DFT results

Crystal; Space group; Case; Theory; Remark; Result
HfPd8Al2; Immm; neutral Pd monovacancy (V_{Pd}) (next to 2 Al, 2 Hf and 8 Pd), 33-atom cell, chemical potentials of the pure elements; DFT-PBEsol; -; defect formation energy 1.5 eV
InAl4P4As; Imm2; (010) surface, 7.9 Å film; DFT-HSE06; -; specific surface energy 0.9 J m⁻²
InGa5Sb3As3; Pmm2; -; DFT-PBEsol; -; average volume per atom 26 Å^3/atom
VPt2Se4Te2; C2/m; I substituting for Te (I_{Te}), substituted fraction x = 1/6; vdW-DF2; -; "electronic density of states near the Fermi level (within about 0.4 eV) 0.509 states/eV per atom; spin polarisation in the vicinity of the Fermi level 51.47 %; net spin magnetisation per cell 5.179 μB; maximum local spin moment 1.698 μB"
Sc4RhPd3; P4/mmm; (110) surface, 4.5 Å film; r2SCAN+SOC; -; theoretical bandgap 0.0 eV
NbRh; P4/mmm; (101)-oriented surface, 9.1 Å thin film; HSE12s+SOC; doubtful: it includes the strain energy of another functional's geometry; specific surface energy 2.5 J m⁻²
ordered Ga0.5Al0.5As0.5Sb0.5; Pmm2; (100)-oriented surface, 6.3 Å thin film; DFT-HSE06; -; electron affinity 4.7 eV
SrGaTaO5; C2/c; -; SevenNet-0 (machine-learned potential); -; average volume per atom 14 Å^3/atom
PdAl2; Fm-3m; Ca substituting for Pd (Ca_{Pd}), doped with 5% calcium; DFT-r2SCAN; -; "average bond length at the dopant site (8 nearest neighbors) 3.260 Å; relative change in volume per atom 0.449 %"
MoAlN2; P3m1; C substituting for N (C_{N}) (next to 3 Al and 1 Mo), doped with 5.56% carbon; DFT-r2SCAN; doubtful: the cells may differ in a second way, such as a distortion that only some of them made, so their differences needn't come from the stated change; electronic density of states near the Fermi level (within about 0.4 eV) 0.293 states/eV per atom
Ti6Ru7Al16; Fm-3m; neutral Ti monovacancy (V_{Ti}), 29-atom simulation cell; DFT-PBEsol; -; electronic density of states near the Fermi level (within about 0.4 eV) 0.639 states/eV per atom
ordered Hf2CSi0.5Ge0.5; P-6m2; -; DFT-HSE06; -; theoretical bandgap 0.0 eV